Relaxed structures from a DFT study of interstitial F near the interface of amorphous HfO2 on amorphous InGaZn4O7

They can include metastable forms and reference structures, such as a clean host or a free molecule. Learned potentials proposed many of the starting structures, and made any amorphous part.

A periodic cell (FGa11Hf40In11O157Zn44, charge -1), relaxed in r2SCAN:
264
Lattice="11 0 0 0 11 0 0 0 26.5684" pbc="T T T"
O 4.372 8.625 0.159
O 10.943 7.118 0.559
O 2.937 6.484 0.679
In 1.461 2.508 0.846
O 6.772 8.964 0.904
O 9.711 9.496 0.872
Zn 7.346 7.102 1.116
Zn 0.155 10.777 1.058
O 6.178 5.545 1.328
Zn 5.912 1.786 1.41
O 1.279 4.47 1.476
Zn 2.852 8.363 1.48
O 1.85 9.957 1.527
O 5.168 10.975 1.532
In 7.987 10.505 1.588
O 10.856 1.567 2.028
Zn 4.428 6.017 1.97
Zn 3.325 0.056 2.156
Zn 10.163 7.927 2.179
O 7.801 1.43 2.337
O 2.63 1.859 2.471
Zn 5.545 9.126 2.5
O 5.403 3.233 2.561
O 8.9 4.115 2.689
Zn 6.922 4.359 2.711
Ga 9.302 2.352 2.791
O 8.427 7.252 2.784
O 4.248 7.793 2.888
Zn 1.479 5.163 3.22
O 3.46 5.409 3.61
O 7.053 9.941 3.573
Zn 0.997 1.838 3.711
In 3.752 3.207 3.735
O 0.123 6.492 3.651
O 10.282 9.163 3.894
O 3.997 10.586 4.008
In 9.044 5.711 4.125
Zn 5.802 0.244 4.352
O 1.736 3.516 4.446
O 9.985 1.869 4.522
Zn 8.229 8.713 4.49
O 7.09 4.88 4.632
Ga 3.633 7.027 4.617
O 2.207 8.341 4.564
Zn 10.18 10.929 4.71
Ga 0.42 7.942 4.757
O 5.056 2.065 5.018
O 1.281 0.286 5.08
Ga 2.752 10.019 5.163
Zn 6.402 3.354 5.513
O 8.29 7.194 5.672
O 5.068 7.362 5.716
Zn 1.063 4.691 5.917
O 10.063 4.956 5.858
Zn 9.583 3.065 6.116
Zn 6.545 6.129 6.124
O 8.912 10.346 6.063
O 2.404 6.088 6.263
O 6.028 10.835 6.353
Ga 1.197 1.357 6.624
O 0.11 7.923 6.561
Zn 4.692 1.296 6.742
O 7.798 2.399 6.696
Zn 5.382 8.977 6.731
Ga 7.721 0.491 6.883
O 0.491 3.006 6.93
O 5.354 4.482 6.894
O 3.318 9.473 6.871
In 9.481 6.566 7.326
O 2.869 1.111 7.359
Zn 10.242 9.562 7.361
Zn 3.726 5.304 7.501
Zn 2.006 7.649 7.558
O 0.076 0.333 7.674
O 7.639 5.519 7.962
O 6.361 8.332 8.328
Ga 2.686 10.456 8.445
O 5.24 1.986 8.488
In 6.535 3.667 8.494
O 7.747 0.254 8.687
Zn 0.688 3.895 8.73
O 10.716 5.57 8.722
O 9.435 8.381 8.73
O 1.444 9.111 8.79
O 2.646 4.141 8.896
O 3.5 6.884 8.86
Zn 3.348 2.352 9.209
Ga 0.253 0.947 9.416
Zn 5.789 0.474 9.53
Zn 4.651 8.341 9.453
In 6.756 6.455 9.61
O 4.207 10.237 9.57
O 2.058 0.781 9.789
O 10.71 2.617 9.817
In 7.751 9.321 9.753
O 5.411 4.878 10.03
In 10.979 8.964 10.319
Zn 8.303 1.324 10.388
O 7.404 3.086 10.414
O 10.119 10.9 10.358
In 3.393 5.458 10.485
Ga 10.313 5.919 10.459
O 6.082 8.003 10.845
O 8.46 6.122 10.866
O 4.064 2.094 11.04
O 6.937 10.918 10.997
O 0.561 7.122 11.056
In 3.337 0.015 11.519
O 8.983 8.879 11.472
Zn 5.722 3.017 11.596
Zn 8.436 4.271 11.639
O 10.44 4.563 11.723
Zn 10.745 2.629 11.787
O 1.599 9.806 11.882
O 2.315 4.611 12.108
O 3.744 6.914 12.057
Zn 2.105 7.967 12.125
Zn 9.424 10.646 12.232
O 9.067 1.598 12.273
Zn 2.758 2.68 12.422
Zn 8.341 7.407 12.52
Ga 5.186 7.964 12.563
O 4.699 9.746 12.55
Zn 6.375 10.76 12.839
O 1.018 1.851 12.976
Zn 0.582 5.481 13.061
O 6.368 1.716 13.18
O 5.14 4.086 13.204
O 6.594 7.088 13.406
O 3.699 0.969 13.466
O 8.191 4.11 13.566
Zn 3.482 5.125 13.681
O 1.424 7.161 13.739
Zn 1.06 10.916 13.682
Ga 8.095 2.257 13.807
O 9.592 6.706 13.841
O 10.248 9.996 13.843
Zn 6.525 5.146 13.924
Zn 10.785 8.163 14.298
O 7.159 9.679 14.261
O 2.98 3.216 14.419
Zn 4.097 10.308 14.585
Hf 4.873 2.293 14.678
O 10.957 4.325 14.655
O 4.537 8.225 14.691
O 2.19 9.784 14.871
Hf 1.159 2.741 14.993
O 9.205 1.505 15.103
Hf 8.767 10.345 15.347
F 6.819 2.435 15.432
Hf 9.328 5.349 15.366
Hf 2.586 7.759 15.392
O 3.037 5.798 15.479
Hf 6.511 7.863 15.529
O 0.94 0.918 15.618
O 7.262 5.905 15.587
O 4.812 0.685 15.976
O 4.95 3.882 16.094
O 0.66 7.944 16.133
O 8.483 8.347 16.081
O 8.385 3.961 16.438
O 10.292 10.01 16.575
O 7.642 0.323 16.69
O 1.813 3.342 16.833
Hf 1.327 10.313 16.854
O 5.391 6.603 17.003
O 5.877 9.118 17.008
Hf 8.712 2.103 17.137
Hf 3.352 4.67 17.164
O 9.872 6.088 17.164
O 2.912 8.796 17.165
Hf 6.578 4.72 17.347
Hf 10.116 8.086 17.456
Hf 5.858 0.075 17.669
O 1.934 0.72 18.088
O 10.273 3.525 18.124
Hf 4.469 7.943 18.183
O 10.078 1.054 18.28
O 7.192 2.771 18.276
O 2.996 6.283 18.396
Hf 0.892 2.328 18.532
O 4.885 4.308 18.55
O 0.347 9.422 18.624
O 7.643 5.81 18.729
O 8.756 8.669 18.922
O 4.699 9.9 18.958
O 7.389 0.2 19.129
O 5.055 1.508 19.228
O 2.294 3.826 19.243
Hf 9.519 5.106 19.174
O 0.312 6.902 19.379
Hf 9.31 10.63 19.56
O 5.611 7.441 19.844
Hf 4.171 3.249 20.101
Hf 1.828 5.701 20.121
Hf 7.16 1.972 20.293
Hf 7.638 7.71 20.3
O 8.595 3.63 20.358
Hf 1.03 8.777 20.375
O 0.587 2.005 20.528
O 2.365 10.326 20.569
Hf 4.324 10.979 20.559
O 10.892 4.693 20.749
O 2.704 7.59 20.718
O 8.939 1.127 20.855
O 8.942 6.409 20.933
O 10.832 10.343 21.047
O 5.881 3.408 21.128
O 3.296 1.678 21.192
O 3.57 5.026 21.224
O 8.316 9.517 21.306
O 6.106 0.547 21.48
Hf 9.957 2.751 21.571
Hf 4.667 7.367 21.682
Hf 1.552 0.727 21.838
O 4.685 9.44 21.891
O 10.919 7.984 22.078
O 6.683 7.981 22.176
O 1.377 5.924 22.338
Hf 10.193 5.902 22.464
O 7.865 2.547 22.698
O 5.733 5.878 22.671
Hf 6.559 10.043 22.722
Hf 9.857 9.87 22.85
O 10.809 1.153 22.954
O 1.72 3.253 22.963
Hf 6.527 4.061 22.98
O 1.599 9.729 23.005
O 10.284 3.939 23.21
Hf 2.942 4.677 23.163
O 8.263 5.488 23.446
O 3.559 7.277 23.386
Hf 1.529 7.714 23.447
O 4.609 3.475 23.641
O 8.254 10.885 23.575
O 2.344 0.992 23.787
O 8.812 8.266 23.796
Hf 7.086 7.074 24.105
O 5.704 0.591 24.258
Hf 0.516 2.475 24.485
O 10.956 6.728 24.487
O 6.027 8.888 24.519
Hf 7.746 1.511 24.665
O 10.752 9.684 24.747
Hf 4.042 1.878 24.858
Zn 9.119 4.151 24.902
O 2.457 5.668 24.886
O 7.162 3.582 24.989
Hf 1.813 10.432 24.998
O 9.528 2.097 25.129
O 5.579 6.122 25.281
O 2.13 8.416 25.278
Hf 3.891 7.17 25.491
O 2.375 2.913 25.584
Hf 9.839 8.095 25.642
O 10.965 4.114 25.743
O 3.637 0.023 25.779
O 8.182 6.986 25.916
O 0.801 0.879 26.06
Hf 5.541 10.186 26.072
O 7.262 0.408 26.341
Zn 5.889 4.401 26.28
O 5.082 2.605 26.384
Hf 1.077 5.643 26.411

A periodic cell (FGa11Hf40In11O157Zn44, charge -1), relaxed in r2SCAN:
264
Lattice="11 0 0 0 11 0 0 0 26.5684" pbc="T T T"
O 4.364 8.609 0.108
O 2.937 6.465 0.633
O 10.933 7.122 0.551
In 1.464 2.521 0.841
O 6.757 8.958 0.895
O 9.702 9.501 0.868
Zn 0.143 10.786 1.047
Zn 7.339 7.104 1.097
O 6.167 5.555 1.334
Zn 5.906 1.773 1.403
Zn 2.839 8.362 1.415
O 1.283 4.485 1.465
O 1.837 9.956 1.502
O 5.151 10.963 1.531
In 7.969 10.499 1.581
Zn 4.406 6.022 1.95
O 10.854 1.575 2.02
Zn 3.31 0.049 2.154
Zn 10.157 7.93 2.172
O 7.797 1.424 2.334
O 2.619 1.857 2.466
Zn 5.524 9.129 2.486
O 5.399 3.22 2.564
O 8.894 4.115 2.676
Zn 6.915 4.355 2.7
Ga 9.295 2.351 2.78
O 8.42 7.248 2.776
O 4.213 7.803 2.857
Zn 1.468 5.169 3.213
O 3.451 5.414 3.6
O 7.035 9.932 3.569
Zn 0.985 1.832 3.715
In 3.74 3.206 3.728
O 0.111 6.5 3.65
O 10.251 9.167 3.909
O 3.976 10.588 4.016
In 9.041 5.703 4.119
Zn 5.786 0.226 4.366
O 1.722 3.521 4.434
O 9.965 1.871 4.516
Zn 8.201 8.678 4.45
O 7.09 4.871 4.622
Ga 3.618 7.043 4.592
O 2.185 8.347 4.572
Zn 10.136 10.932 4.728
Ga 0.398 7.949 4.765
O 5.033 2.056 5.024
O 1.262 0.287 5.093
Ga 2.734 10.022 5.174
Zn 6.373 3.351 5.482
O 8.274 7.188 5.668
O 5.055 7.381 5.691
Zn 1.049 4.684 5.914
O 10.049 4.954 5.86
Zn 9.567 3.06 6.108
Zn 6.527 6.137 6.099
O 8.893 10.384 6.111
O 2.383 6.088 6.256
O 6.015 10.828 6.365
Ga 1.182 1.341 6.645
O 0.088 7.929 6.572
O 7.778 2.41 6.729
Zn 4.681 1.28 6.755
Zn 5.364 8.972 6.753
O 0.468 2.991 6.92
O 5.364 4.508 6.869
O 3.297 9.472 6.884
Ga 7.685 0.491 6.95
In 9.467 6.571 7.333
O 2.858 1.107 7.384
Zn 10.204 9.563 7.381
Zn 3.716 5.292 7.466
Zn 1.994 7.657 7.55
O 0.083 0.313 7.711
O 7.637 5.526 7.977
O 6.343 8.323 8.349
In 6.595 3.65 8.42
O 5.255 2.009 8.468
Ga 2.674 10.447 8.47
Zn 0.665 3.873 8.718
O 10.688 5.546 8.728
O 9.394 8.385 8.746
O 7.695 0.264 8.761
O 2.628 4.123 8.844
O 3.491 6.883 8.836
O 1.44 9.094 8.82
Zn 3.34 2.345 9.195
Ga 0.247 0.926 9.454
Zn 4.638 8.333 9.47
In 6.758 6.449 9.632
O 4.209 10.234 9.584
Zn 5.728 0.591 9.691
O 2.054 0.778 9.82
O 10.695 2.603 9.828
In 7.686 9.34 9.804
O 5.374 4.867 10.007
In 10.936 8.941 10.321
Zn 8.291 1.344 10.446
O 7.4 3.108 10.404
In 3.316 5.473 10.433
O 10.099 10.887 10.392
Ga 10.293 5.886 10.468
O 8.445 6.09 10.896
O 6.051 7.983 10.871
O 4.169 2.014 10.982
O 0.535 7.103 11.049
O 6.921 10.982 11.121
Zn 5.608 3.335 11.367
O 8.931 8.844 11.487
In 3.349 10.958 11.523
Zn 8.421 4.246 11.69
Zn 10.788 2.628 11.792
O 10.432 4.548 11.754
O 1.611 9.779 11.888
O 2.366 4.493 12.015
O 3.717 6.875 12.052
Zn 2.073 7.93 12.133
Zn 9.373 10.614 12.248
O 9.092 1.597 12.341
Zn 2.829 2.607 12.406
Zn 8.328 7.368 12.576
Ga 5.155 7.918 12.62
O 4.729 9.726 12.587
O 1.04 1.804 12.963
Zn 6.39 10.758 12.98
O 5.149 3.966 13.145
Zn 0.352 5.549 13.181
O 3.738 0.955 13.436
O 6.565 6.984 13.415
O 8.161 4.067 13.598
Zn 3.466 5.078 13.576
O 1.388 7.141 13.736
Zn 1.039 10.853 13.675
O 6.529 1.573 13.829
O 10.253 9.942 13.806
Ga 8.262 2.245 13.926
O 9.599 6.62 13.893
Zn 6.468 5.045 13.996
O 7.238 9.533 14.264
O 2.976 3.174 14.417
Zn 10.761 8.123 14.419
Zn 4.03 10.204 14.57
O 10.873 4.252 14.693
O 4.512 8.165 14.668
Hf 4.83 2.216 14.754
Hf 1.142 2.711 14.95
O 2.111 9.688 14.89
O 9.164 1.438 15.3
O 3.064 5.745 15.368
Hf 2.526 7.679 15.428
Hf 8.838 10.193 15.395
Hf 9.285 5.288 15.503
Hf 6.537 7.835 15.517
O 0.974 0.901 15.612
O 7.268 5.875 15.619
O 5.039 3.929 15.942
O 4.658 0.547 15.964
O 8.531 8.217 16.117
O 0.644 7.52 16.188
O 8.234 3.769 16.316
O 10.48 9.745 16.445
O 7.716 0.011 16.759
O 1.774 3.389 16.782
F 6.445 2.088 16.857
O 5.842 9.093 16.949
Hf 1.394 10.366 16.918
O 5.344 6.58 16.98
Hf 3.357 4.685 17.082
O 2.873 8.822 17.18
Hf 6.543 4.741 17.342
O 9.761 5.945 17.343
Hf 8.6 1.984 17.353
Hf 5.874 0.132 17.577
Hf 10.232 7.958 17.578
O 2.066 0.8 18.075
Hf 4.486 7.986 18.14
O 10.221 0.921 18.153
O 10.151 3.373 18.218
O 2.97 6.278 18.275
O 4.871 4.254 18.442
Hf 0.929 2.356 18.459
O 7.6 3.395 18.71
O 7.511 6.026 18.741
O 0.371 9.517 18.651
O 8.767 8.8 18.887
O 4.81 9.953 18.923
O 7.626 0.735 18.972
O 5.119 1.564 19.221
O 2.317 3.845 19.17
Hf 9.125 4.842 19.251
O 0.443 7.095 19.342
Hf 9.414 10.698 19.573
O 5.564 7.5 19.818
Hf 1.819 5.732 20.029
Hf 4.179 3.249 20.06
Hf 7.629 7.727 20.177
Hf 1.091 8.813 20.387
Hf 4.406 0.023 20.522
O 0.77 1.976 20.456
Hf 7.255 2.116 20.54
O 2.451 10.351 20.546
O 10.911 4.716 20.611
O 2.757 7.591 20.666
O 8.975 6.46 20.813
O 9.114 1.289 20.865
O 8.6 3.789 20.951
O 5.843 3.542 21.122
O 10.887 10.388 21.056
O 3.397 1.694 21.231
O 3.504 5 21.184
O 8.348 9.621 21.277
O 6.222 0.498 21.382
Hf 10.278 2.798 21.563
Hf 4.668 7.445 21.674
Hf 1.658 0.715 21.853
O 4.723 9.494 21.896
O 6.738 7.999 22.098
O 10.909 8.009 22.071
O 1.332 5.935 22.291
Hf 10.148 5.906 22.378
O 5.684 5.951 22.672
Hf 6.631 10.03 22.687
O 7.482 2.382 22.768
Hf 9.874 9.9 22.839
O 10.875 1.181 22.932
O 1.642 3.209 22.871
Hf 6.494 4.128 23.004
O 1.631 9.727 22.993
Hf 2.871 4.654 23.094
O 10.292 3.978 23.224
O 8.243 5.524 23.389
O 3.523 7.329 23.361
Hf 1.488 7.7 23.455
O 8.276 10.898 23.604
O 4.566 3.524 23.651
O 2.392 0.988 23.796
O 8.803 8.303 23.778
Hf 7.087 7.104 24.076
O 5.674 0.58 24.264
Hf 0.498 2.472 24.509
O 10.918 6.724 24.482
O 6.035 8.893 24.479
Hf 7.689 1.53 24.667
O 10.77 9.688 24.732
O 2.412 5.682 24.817
Hf 4.057 1.888 24.852
Zn 9.126 4.182 24.904
O 7.203 3.649 25.009
Hf 1.829 10.428 25.001
O 9.511 2.103 25.065
O 5.585 6.128 25.264
O 2.102 8.409 25.288
Hf 3.884 7.153 25.44
O 2.363 2.933 25.562
Hf 9.831 8.104 25.626
O 3.627 0.044 25.813
O 10.949 4.108 25.764
O 8.175 6.997 25.895
O 0.796 0.886 26.046
Hf 5.526 10.182 26.049
Zn 5.903 4.423 26.285
O 7.224 0.41 26.352
O 5.112 2.618 26.369
Hf 1.068 5.654 26.389

A periodic cell (FGa11Hf40In11O157Zn44, net moment 1 μB), relaxed in r2SCAN:
264
Lattice="11 0 0 0 11 0 0 0 26.5684" pbc="T T T"
O 4.367 8.604 0.092
O 10.928 7.12 0.548
O 2.936 6.459 0.621
In 1.462 2.531 0.832
O 6.751 8.963 0.899
O 9.698 9.502 0.872
Zn 0.134 10.794 1.044
Zn 7.33 7.109 1.099
O 6.16 5.559 1.332
Zn 5.894 1.782 1.413
Zn 2.836 8.365 1.389
O 1.28 4.491 1.462
O 1.839 9.963 1.466
O 5.149 10.97 1.524
In 7.964 10.506 1.58
Zn 4.395 6.015 1.944
O 10.845 1.583 2.013
Zn 3.304 0.056 2.138
Zn 10.149 7.928 2.171
O 7.785 1.433 2.325
O 2.611 1.862 2.46
Zn 5.517 9.144 2.487
O 5.383 3.231 2.57
O 8.877 4.122 2.684
Zn 6.901 4.362 2.705
Ga 9.284 2.358 2.773
O 8.409 7.254 2.781
O 4.21 7.809 2.84
Zn 1.454 5.173 3.215
O 3.437 5.426 3.606
O 7.026 9.944 3.575
Zn 0.973 1.839 3.703
In 3.723 3.212 3.732
O 0.096 6.498 3.655
O 10.245 9.167 3.911
O 3.971 10.582 4
In 9.025 5.707 4.124
Zn 5.773 0.231 4.373
O 1.706 3.523 4.439
Zn 8.187 8.673 4.438
O 9.95 1.874 4.512
O 7.069 4.88 4.632
Ga 3.629 7.068 4.563
O 2.179 8.343 4.579
Zn 10.123 10.935 4.71
Ga 0.389 7.946 4.767
O 5.018 2.059 5.03
O 1.257 0.294 5.08
Ga 2.726 10.028 5.16
Zn 6.353 3.36 5.485
O 8.252 7.194 5.677
O 5.037 7.386 5.701
Zn 1.023 4.683 5.919
O 10.023 4.954 5.868
Zn 9.546 3.059 6.101
Zn 6.507 6.141 6.109
O 8.881 10.401 6.102
O 2.342 6.073 6.3
O 5.997 10.839 6.382
Ga 1.172 1.347 6.629
O 0.069 7.929 6.573
O 7.755 2.421 6.74
Zn 4.67 1.301 6.766
Zn 5.353 8.978 6.758
Ga 7.674 0.503 6.939
O 0.444 2.987 6.928
O 5.338 4.503 6.889
O 3.292 9.492 6.873
In 9.441 6.567 7.335
O 2.845 1.131 7.385
Zn 10.177 9.561 7.352
Zn 3.692 5.293 7.48
Zn 1.966 7.641 7.554
O 0.102 0.285 7.698
O 7.601 5.544 8.007
In 6.576 3.662 8.433
O 6.327 8.332 8.375
Ga 2.657 10.454 8.44
O 5.227 2.017 8.506
Zn 0.631 3.872 8.72
O 10.661 5.548 8.736
O 9.386 8.389 8.739
O 7.689 0.265 8.753
O 1.462 9.079 8.834
O 2.594 4.132 8.905
O 3.486 6.887 8.853
Zn 3.321 2.351 9.199
Ga 0.224 0.917 9.432
Zn 4.613 8.347 9.475
Zn 5.758 0.543 9.625
O 4.195 10.253 9.575
In 6.721 6.464 9.67
O 2.034 0.781 9.807
O 10.653 2.584 9.818
In 7.694 9.338 9.804
O 5.345 4.877 10.049
In 10.93 8.923 10.293
Zn 8.289 1.349 10.442
O 7.376 3.104 10.418
O 10.095 10.868 10.38
In 3.287 5.503 10.455
Ga 10.279 5.888 10.477
O 8.429 6.093 10.91
O 6.009 8.029 10.905
O 4.09 2.049 11.047
O 0.539 7.097 11.048
O 6.916 10.984 11.108
Zn 5.596 3.334 11.386
O 8.93 8.832 11.484
In 3.302 10.977 11.469
Zn 8.421 4.242 11.679
O 10.431 4.532 11.74
Zn 10.774 2.607 11.781
O 1.609 9.786 11.9
O 2.32 4.575 12.103
O 3.718 6.896 12.083
Zn 2.055 7.936 12.154
Zn 9.394 10.596 12.24
O 9.097 1.575 12.339
Zn 2.782 2.688 12.358
Zn 8.346 7.362 12.589
O 4.695 9.826 12.637
Ga 5.142 7.962 12.658
O 1.072 1.792 12.925
Zn 6.437 10.76 12.966
O 5.167 3.99 13.17
Zn 0.438 5.487 13.155
O 6.574 7.007 13.42
O 3.728 0.906 13.506
O 8.182 4.058 13.591
Zn 3.549 5.128 13.574
Zn 1.041 10.801 13.678
O 6.541 1.576 13.825
O 1.389 7.127 13.75
O 10.253 9.91 13.803
Ga 8.286 2.239 13.923
O 9.606 6.589 13.898
Zn 6.511 5.071 13.977
O 7.239 9.54 14.263
O 3.062 2.963 14.368
Zn 10.756 8.087 14.425
O 4.516 8.146 14.646
O 10.905 4.201 14.672
Zn 4.046 10.137 14.664
Hf 4.947 2.231 14.88
Hf 1.163 2.652 14.941
O 2.117 9.643 14.901
O 9.181 1.424 15.292
O 3.04 5.679 15.356
Hf 8.849 10.188 15.393
Hf 9.311 5.245 15.482
Hf 2.51 7.629 15.455
Hf 6.561 7.825 15.523
O 0.953 0.851 15.573
O 7.293 5.87 15.619
O 4.663 0.507 15.972
O 5.038 3.954 15.96
O 8.525 8.221 16.121
O 0.65 7.496 16.205
O 8.225 3.746 16.294
O 10.483 9.717 16.441
O 1.83 3.34 16.732
O 7.725 0.013 16.756
F 6.407 2.07 16.77
O 5.841 9.091 16.941
Hf 1.396 10.335 16.921
O 5.351 6.584 16.968
Hf 3.363 4.681 17.124
O 2.888 8.818 17.179
Hf 8.613 1.978 17.349
O 9.765 5.93 17.319
Hf 6.57 4.766 17.354
Hf 5.894 0.111 17.599
Hf 10.223 7.943 17.587
O 2.065 0.791 18.044
O 10.228 0.918 18.143
Hf 4.498 7.982 18.148
O 10.171 3.374 18.182
O 2.97 6.297 18.261
Hf 0.938 2.346 18.452
O 4.894 4.266 18.454
O 0.375 9.509 18.649
O 7.61 3.384 18.686
O 7.532 6.025 18.734
O 8.769 8.797 18.883
O 4.832 9.937 18.936
O 7.627 0.74 18.963
O 2.334 3.858 19.116
O 5.113 1.555 19.2
Hf 9.15 4.838 19.244
O 0.44 7.089 19.337
Hf 9.424 10.694 19.577
O 5.578 7.488 19.819
Hf 1.811 5.727 20.036
Hf 4.19 3.245 20.063
Hf 7.641 7.732 20.193
O 0.784 1.969 20.438
Hf 1.097 8.809 20.389
Hf 4.411 0.024 20.525
Hf 7.27 2.119 20.543
O 2.457 10.349 20.546
O 10.929 4.706 20.592
O 2.76 7.579 20.666
O 8.984 6.454 20.812
O 9.128 1.289 20.855
O 8.623 3.779 20.925
O 5.853 3.543 21.114
O 10.895 10.385 21.052
O 3.404 1.695 21.229
O 3.481 4.961 21.185
O 8.355 9.62 21.266
O 6.229 0.503 21.375
Hf 10.3 2.8 21.56
Hf 4.674 7.453 21.678
Hf 1.663 0.712 21.86
O 4.729 9.5 21.895
O 6.743 8.005 22.101
O 10.919 8.008 22.066
O 1.331 5.925 22.287
Hf 10.14 5.915 22.398
O 5.685 5.952 22.656
Hf 6.636 10.036 22.688
O 7.488 2.395 22.76
O 1.608 3.175 22.838
Hf 9.888 9.904 22.843
O 10.871 1.168 22.927
Hf 6.478 4.129 23.013
O 1.625 9.726 22.997
Hf 2.84 4.619 23.093
O 10.285 3.982 23.218
O 8.239 5.525 23.391
O 3.531 7.349 23.361
Hf 1.496 7.693 23.455
O 4.553 3.517 23.641
O 8.283 10.904 23.592
O 2.394 0.981 23.798
O 8.814 8.301 23.77
Hf 7.092 7.109 24.078
O 5.678 0.584 24.256
Hf 0.487 2.459 24.512
O 10.911 6.723 24.473
O 6.047 8.9 24.475
Hf 7.687 1.528 24.662
O 10.766 9.698 24.74
O 2.402 5.686 24.797
Hf 4.058 1.883 24.856
Zn 9.122 4.178 24.903
O 7.197 3.644 25.007
Hf 1.831 10.422 25.011
O 9.509 2.101 25.064
O 5.588 6.119 25.251
O 2.093 8.4 25.292
Hf 3.887 7.144 25.432
O 2.359 2.943 25.541
Hf 9.831 8.11 25.629
O 3.631 0.044 25.813
O 10.948 4.106 25.758
O 8.17 7.011 25.896
O 0.798 0.892 26.045
Hf 5.531 10.181 26.048
O 7.232 0.402 26.34
Zn 5.904 4.422 26.289
O 5.107 2.62 26.372
Hf 1.065 5.655 26.383
